Computed values

With HSE06, we obtain for Hf4SnS4Se6 (P3m1) (+3% uniaxial strain along [1-100], other dimensions held) a calculated E_gap of 1.02 eV. Calculations on CaPt2Au4 (I4/mmm) with LDA yield an electronic density of states near the Fermi level (within about 0.2 eV) of 0.409 states/eV per atom. With HSE06, we obtain for Bi-IV (Cmce) (+3% uniaxial strain along [001]) (remark: doubtful) an electronic density of states near the Fermi level (within about 0.2 eV) of 0.493 states/eV per atom and an E(ε) − E(0) of 4.994 meV/atom. Calculations on TaTiCo2 (Pmmm) (Pmmm order) with r2SCAN yield a heat of formation of -0.32 eV/atom. With vdW-DF-C09, we obtain for BaMnWO6 (P312) a harmonic average of the effective mass of holes over crystal directions of 1.709 m_e and a largest local magnetic moment (spin contribution) of 2.695 μ_B. With MACE-MPA-0 (machine-learned potential), we obtain for Fe5PtPd4 (Cmmm) a compression modulus of 175 GPa. Calculations on HgGaSbTe (R3m) with r2SCAN yield a second-order elastic constant C44 of 20.51 GPa, a νH of 0.288, a longitudinal wave velocity of the polycrystalline aggregate of 3.333 km/s, a polycrystalline transverse sound velocity of 1.818 km/s and an elastic-constant Debye temperature TD of 190.2 K. With TPSS, we obtain for cubic SnO2 (Pa-3) (remark: doubtful: it includes the strain energy of another functional's geometry) a heat of formation of -1.73 eV/atom. In the lab, SnO2 (rutile, P42/mnm) shows a formation enthalpy of -138.8 kcal/mol. With HSE06, we obtain for TiSn3S7Se (R3m) (+2% uniaxial strain along [0001]) an electron effective mass m* of 0.50 m_e. Calculations on Ru3Ge (Pm-3m) with rVV10 (remark: doubtful) yield a volume per atom of 14.5 Å³ per atom. With PBEsol, we obtain for Na4CuBr5 (R3m) an electron effective mass m* of 0.35 m_e. With PBEsol, we obtain for K3BiAs6Se12 (P-3) (remark: doubtful) a harmonic average of the effective mass of holes over crystal directions of 1.365 m_e. With MS-PBEl, we obtain for V2C (I4/mcm) an electronic density of states near the Fermi level (within about 0.2 eV) of 0.436 states/eV per atom. With PBEsol, we obtain for CrNi5P (P4/mmm) a density of 8.026 g/cc, an average distance from each atom to its closest neighbor of 2.295 Å, a lattice parameter along the a axis of 3.560 Å, a lattice constant c of 6.147 Å and a mean first-shell distance at the Ni site of 2.389 Å. With r²SCAN+D4, we obtain for Mg2AgF5 (Cmcm) (+1% biaxial strain in the (001) plane) a calculated E_gap of 2.77 eV. With PBEsol, we obtain for BaNiPdP4 (I-4m2) (-1.5% uniaxial strain along [100]) an electronic density of states near the Fermi level (within about 0.2 eV) of 0.345 states/eV per atom, an E(ε) − E(0) of 0.463 meV/atom and a uniaxial stress (+ tensile, − compressive) of -0.456 GPa.